First-principles data

Within r2SCAN, an O atom (bonded to 1 In and 2 Ga; 3.58 Å from the defect) at an O vacancy (charge +2; the missing O was bonded to 1 In and 2 Ga; nearest metals Ga at 1.8 Å, In at 1.9 Å, Ga at 2.9 Å, Ga at 3.2 Å and In at 3.7 Å) in a-In-Ga-O (cation ratio In:Ga = 1:1) (remark: such values missed their lab check; a learned potential made the glass) is found to have a quadrupole coupling C_Q of ¹⁷O of 4.22 MHz and a field-gradient asymmetry η of 0.45.

Within r2SCAN, a substitutional magnesium impurity at the gallium site paired with a substitutional sulfur impurity at the oxygen site (Mg_Ga–S_O) in monoclinic gallium oxide (+1 charge state, on the gallium site coordinated by 6 O at 1.94 to 2.07 Å and the oxygen site coordinated by 3 Ga at 1.84 to 1.94 Å) is found to have a Bader charge of O (one atom 2.2 Å from the defect's centre) of -1.35 e, a Bader charge of O (one atom 2.3 Å from the defect's centre) of -1.34 e, a Bader charge of O (one atom 2.4 Å from the defect's centre) of -1.35 e, a Bader charge of O (one atom 2.5 Å from the defect's centre) of -1.34 e, a Bader charge of Ga (one atom 2.6 Å from the defect's centre) of 1.92 e and a Bader charge of Ga (one atom 2.9 Å from the defect's centre) of 1.79 e.

Within r²SCAN on HSE06 geometries, P on Si's site next to P on Si's site in Si2N2O (space group Cmc21) (charge +1, spin 1/2, about C1 symmetry, nucleus: P with 3 N at 1.66 to 1.67 Å, part of the defect and with the most spin) (remark: this charge is never the stable one) is found to have a net spin on the atom (in its Voronoi cell) of 0.470 electrons.

Within r²SCAN+rVV10, a shorted capacitor of polar (Pca21) HfO2 (001) between Co-ended CoSi2(001) electrodes (8 cation planes thick, fluorite-type CoSi2 strained to fit the film, abrupt single-domain model, polarization counted from cubic fluorite, polarized from bottom to top, with one O moved from the film's outermost layer into the electrode at the bottom interface, one per 52 Å², neutral cell) (remark: not checked against measurements; the electrode is strained by up to 5.6%) is found to have a number of electrons that the defect gives the bottom electrode's own atoms (Bader) of -0.95, a number of electrons that the defect gives the top electrode's own atoms (Bader) of 0.25, a Bader charge of the moved O of -1.54 e and a depth of the moved O past the electrode's first metal plane of 1.13 Å.

F transfer from adsorbed SiClF3 to the Mo/Si-terminated tetragonal MoSi2(110) surface to give SiClF2* and F* was studied in harmonic transition-state theory on r²SCAN+rVV10//rev-vdW-DF2 (remark: the same calculation in rev-vdW-DF2 missed its lab check on barriers; DFT didn't follow the whole path), where its log10 of the forward rate constant in s⁻¹ (200 °C) equals 5.7, its log10 of the forward rate constant in s⁻¹ (300 °C) equals 6.8, its log10 of the forward rate constant in s⁻¹ (400 °C) equals 7.7, its log10 of the backward rate constant in s⁻¹ (300 °C, per site at unit coverages) equals 2.8 and its log10 of the reaction probability per collision from the gas (300 °C) equals -4.7.

TiI4(ads) → TiI3(ads) + I(ads) on C54 TiSi2(111) (Si termination, CH3 precoverage 8.8 nm⁻²) (1.36 nm² surface supercell) was studied in harmonic transition-state theory on optB88-vdW//rev-vdW-DF2 (remark: the same calculation in rev-vdW-DF2 missed its lab check on clean surfaces' barriers; the surface itself rearranges; the layer rearranges into a higher form than its reference, and a lower one may exist; may include a further rebuilding of the surface; may be too fast, as any rise to the separated fragments isn't counted), where its log10 of the forward rate constant in s⁻¹ (200 °C) equals -4.7, its log10 of the forward rate constant in s⁻¹ (300 °C) equals -1.8, its log10 of the forward rate constant in s⁻¹ (400 °C) equals 0.3 and its log10 of the reaction probability per collision from the gas (300 °C, if the layer doesn't block it) equals -12.3.

surface Al(CH3)3 splitting into Al(CH3)2 and CH3, all adsorbed, on Al/Rh-terminated RhAl(110) precovered with 11.9 F per nm² (1.01 nm² surface supercell) was studied in r²SCAN+rVV10//rev-vdW-DF2 (remark: the same calculation in rev-vdW-DF2 missed its lab check on clean surfaces' barriers; the surface itself rearranges; the layer rearranges into a lower form than its reference; an adsorbed state may be short-lived; it may split as it lands; the layer has a lower arrangement that the search missed; the saddle has no imaginary mode on a rigid slab; counts from the reactant's rearranged layer; may include a further rebuilding of the surface), where its activation barrier from the adsorbed reactant equals 0.13 eV.

Within RPBE on rescaled rev-vdW-DF2 geometries, S in place of one Al atom 5.7 Å below the Al-terminated NiAl(100) surface (remark: the same calculation in rev-vdW-DF2 missed its lab check on pure metals; the clean slab may be magnetic) is found to have a substitution energy (S taken from gaseous H2S minus H2, Al returned to solid Al) of 2.96 eV.

The Ti-C pair (Ti on Al's site and interstitial C) in RuAl (space group Pm-3m) (CsCl type structure, 108-site supercell, 1.98 Å apart, sharing no host neighbours, C beside 1 Al and 4 Ru) was studied in r2SCAN, where its change in the relaxation volume on pairing equals 0.5 Å³, its largest displacement of a host atom equals 0.44 Å, its Bader charge of Ti equals 1.41 e, its shortest Ti-Ru distance equals 2.44 Å, its displacement of Ti off the lattice site equals 0.47 Å and its Bader charge of C equals -1.33 e.

Within DD-PBE0 on HSE06 geometries, a substitutional oxygen impurity at the phosphorus site paired with a gallium vacancy defect (O_P–Vac_Ga) in GaP (gallium phosphide) (charge 0, spin 1, about C3v symmetry, nucleus: P with 4 Ga at 2.36 to 2.37 Å, 3.91 Å from the atom with the most spin, mean of 3 alike) is found to have a net spin on the atom (in its Voronoi cell) of 0.034 electrons.

Within r²SCAN molecular dynamics, one impact of a neutral 75 eV Ar atom on Ru(0001) without adsorbates (normally incident on a substrate at 0 K, aimed 0.1 Å off the center of the widest hollow among the outermost atoms, along a line 1.46 and 1.58 Å from two top-layer ruthenium atoms, depths from the outermost substrate atom, negative on the vacuum side) (remark: one trajectory, not a mean) is found to have a gain in potential energy (at 22.5 fs) of 29.33 eV, a gain in potential energy (at 27.3 fs) of 32.07 eV, a gain in potential energy (at 30.5 fs) of 44.99 eV, a gain in potential energy (at 40 fs) of 20.23 eV, a gain in potential energy (at 62.2 fs) of 27.91 eV and a gain in potential energy (at 92.5 fs) of 43.33 eV.

O-vacancy defect near the interface between HfO2 and Ge(001) (5.7 Å inside amorphous HfO2 from interface 1 between HfO2 and the upper (001) surface of Ge, 3-fold Hf-coordinated site) was studied in TASK (remark: one site in one model; shallow levels aren't counted; a lower structure may be missing), where its stable charge across the gap of Ge equals 2 e.

the reaction Al(CH3)2Cl* → Al(CH3)2* + Cl* on Al-terminated Al3Ta(110) precovered with 7.2 Br per nm² (1.4 nm² cell) was studied in RPBE//rev-vdW-DF2 (remark: the surface itself rearranges; the layer rearranges into a lower form than its reference; the layer has a lower arrangement that the search missed; counts from the reactant's rearranged layer; may include a further rebuilding of the surface; the reactant is unbound in this method, so this means little), where its activation barrier from the adsorbed reactant equals 0.54 eV.

the gas-phase ligand exchange via proton transfer Al(CH3)3 + (CH3)2NNH2 → Al(CH3N(CH3)NH)(CH3)2 + CH4 was studied in ωB97X-D3(BJ), where its reaction entropy at 298 K and 1 bar equals -38.5 J/(mol K) and its zero-point contribution to the reaction enthalpy equals -0.9 kJ/mol.

An O atom (bonded to 1 Si at 1.65 Å and 2 Ga at 1.91 to 2.19 Å; 4.8 Å from the defect's centre; 0.8 Å into the amorphous SiO2 from the interface) at an N vacancy (charge +3; 3.4 Å into the GaN from the interface) in a stack of (1-100) GaN capped with SiO2 was studied in PBEsol ΔSCF on HSE06 geometries (remark: atoms' shifts narrowly missed their lab check; one small model of the interface; not converged with the cell's size), where its core-level O 1s binding-energy shift (relative to the same atom without the defect) equals 1.81 eV and its initial-state part of the O 1s shift (relative to the same atom without the defect) equals 2.22 eV.

A substitutional titanium impurity at the silicon site paired with a hydrogen interstitial (Ti_Si–H_i) in β-silicon nitride (total spin moment of 1 μB in the -2 charge state and 0 μB in the -3 charge state, with a metastable structure in the -2 charge state) was studied in HSE06 (remark: a lower electronic state was found; the pair isn't bound at some charges; such values missed their lab check), where its relaxation energy (charge -2, from the geometry of charge -3) equals 1.39 eV, its Huang Rhys factor (charge -2, from the geometry of charge -3) equals 27, its effective phonon energy (charge -2, along the -2/-3 configuration coordinate) equals 46 meV, its relaxation energy (charge -3, from the geometry of charge -2) equals 1.17 eV, its Huang Rhys factor (charge -3, from the geometry of charge -2) equals 22 and its effective phonon energy (charge -3, along the -2/-3 configuration coordinate) equals 46 meV.